Calculated properties

formula & space group & case & functional & remark & result \\
\hline
monoclinic zirconium dioxide & P2$_1$/c & substitutional Si impurity at the Zr site, charge +1, spin 1/2, about C1 symmetry, nucleus: Zr with 7 O at 2.08 to 2.19 Å, 2.08 Å from the atom with the most spin & DD-PBE0 on HSE06 geometries & the isotropic part lacks core polarization & ⁹¹Zr dipolar hyperfine term T (A∥ = a$_{iso}$ + 2T) 0.43 MHz \\
aqueous-phase reaction between HCl and Si(NH$_2$)$_3$(NHSiH$_3$) forming SiH$_3$(NH$_2$) and SiCl(NH$_2$)$_3$ & - & in pure water, 1 M undissociated molecules, continuum solvation only & ωB97M-V/SMD//B3LYP-D4 & checked against only a few measurements & free energy of reaction ΔG$_r$ (T = 25 °C) -45.1 kJ/mol; ΔE$_{rxn}$ (electronic) -38.0 kJ/mol \\
wurtzite-type AlN with ytterbium substituted on 25% of the cation sites & - & zero pressure, one Al$_{36}$Yb$_{12}$N$_{48}$ SQS, single-domain state & r2SCAN & not checked against measurements & piezoelectric stress coefficient e$_{33}$ 1.96 C/m²; piezoelectric stress coefficient e$_{31}$ -0.71 C/m²; piezoelectric stress coefficient e$_{15}$ -0.32 C/m²; e31,f -1.63 C/m² \\
amorphous In-Ga-O with In:Ga = 3:1 & - & O atom (bonded to 3 In and 1 Ga; 2.72 Å from the defect) at an O vacancy holding two H (charge 0; as two H on metals; the missing O was bonded to 1 In and 2 Ga; nearest metals Ga at 1.9 Å, Ga at 2.0 Å, In at 2.3 Å, In at 3.2 Å and Ga at 3.2 Å) & r2SCAN & such values missed their lab check; a learned potential made the glass & nuclear quadrupole coupling constant C_Q of ¹⁷O -2.91 MHz; asymmetry η$_Q$ of the quadrupole coupling tensor 0.44 \\
organosilicate glass (SiCOH) with two methyl groups to three Si (modelled as Si27C18O45H54) & - & reaction Si-CH3 + HF → Si-F + CH4 of one molecule with one Si-CH3 bond, at one 1.84 Å bond picked as typical, with the attacked Si bonded to 3 O and 1 C, and the leaving C to 3 H and 1 Si at angles of 110°, 111° and 111° to the bond & r²SCAN+rVV10 & barely checked against measurements; the glass is a bond-switching model; probably about 0.2 eV too low, to judge by coupled cluster on molecules & energy of the activated complex relative to the free gas and the bare glass 1.40 eV; activation energy relative to the molecule's lowest-energy state next to the bond 1.86 eV \\
SiClN(C(CH$_3$)(NCH$_3$))(CH$_3$) adsorbed on Si-terminated CoSi$_2$(111) & - & - & rev-vdW-DF2 & - & length of the Si–Cl bond in the adsorbed state 2.10 angstrom \\
gas-phase reaction RhO2 → Rh + O2 & - & - & rev-vdW-DF2//PBE0-D3(BJ) & not checked against measurements; spin-orbit coupling is treated only roughly; a ground state's spin is unsure & ΔH$_{rxn}$ at 298 K 426.2 kJ/mol \\
amorphous In-Zn oxide (In:Zn = 1:1) & - & O atom (of a hydroxyl; neighbours Zn at 1.96 Å (which has 5 O), Zn at 2.05 Å (4 O), In at 2.25 Å (5 O); H at 0.976 Å; 0.98 Å from the defect) at interstitial H (charge +1; as a hydroxyl; nearest metals Zn at 2.3 Å, Zn at 2.5 Å, In at 2.7 Å, Zn at 2.7 Å and In at 2.9 Å) & r²SCAN with a full core hole & such values missed their lab check; a learned potential made the glass; includes a lasting rearrangement of the glass & O K-edge onset energy relative to that of the same atom in the defect-free cell 1.99 eV; E$_{centroid}$(with defect) − E$_{centroid}$(without defect) for the same atom's O K-edge absorption 0.98 eV \\